DFT results

substitutional zinc impurity at the Σ5 (210)[001] symmetric tilt grain boundary in face-centered cubic copper, 1 Zn/(0.14 nm² GB), tension ⊥ GB, T = 0 K, fixed lateral cell, 30-site bicrystal, min. width 3.6 Å, GB–GB distance 12 Å, ε vs. clean bicrystal length, tension > 0 / PBEsol / axial stress at an applied strain of 0%: -1.9 GPa / axial stress at an applied strain of 3%: 3.5 GPa / axial stress at an applied strain of 6%: 8.0 GPa / axial stress at an applied strain of 9%: 12.0 GPa / axial stress at an applied strain of 12%: 15.2 GPa / axial stress at an applied strain of 15%: 17.4 GPa